We ran r²SCAN+rVV10 on the point defect Re_In (site 2 of 2) in γ-indium(II) selenide (space group R3m) (on 1 of 14 sublattice sites) and found that its computed width of the largest electronic gap close to EF is 0.620 eV and its computed HOMO-LUMO gap is 0.620 eV. Experiment gives undoped InSe (rhombohedral, R3m) a band gap of 1.32 eV (indirect). When Ti4VN4 (space group I4/m) is calculated with PBEsol+DMFT, the maximum long-time d-shell magnetic moment in the paramagnetic phase is 0.647 μB, the max. d-shell μ_inst is 1.956 μB and the quasiparticle mass renormalization is 1.446. We ran r²SCAN+D4 on the (001) surface of CsTlF2 (space group C2/m) (10.8 Å film) and found that its ionisation energy is 5.64 eV. When the (001) surface of MnGeO3 (space group C2/c) (7.7 Å film) is calculated with HSE (remark: not the ground state), the electron affinity (EA) is 4.16 eV. When the neutral point defect W_Rh in tetragonal RhIrW2 (space group I4/mmm) (pure-element reservoirs, 32-atom supercell) is calculated with PET-OMat-S (machine-learned potential), the defect formation energy is 1.43 eV. When trigonal Co5Rh3Ru4 (space group P3m1) is calculated with r²SCAN+rVV10, the N(E) within ~0.4 eV of EF is 1.033 states/eV per atom, the spin polarization around the Fermi energy is -8.72 % and the maximum site-projected spin moment is 2.077 μB. When tetragonal In4AgZr5 (110) (space group P4/mmm) (8.8 Å thick layer) is calculated with GGA-PBEsol, the surface energy is 1.49 J/m2. When orthorhombic BiSn5Mg6 (001) (space group Immm) (21.7 Å thick layer) is calculated with GGA-PBEsol, the N(E) within ~0.2 eV of EF is 0.471 states/eV per atom.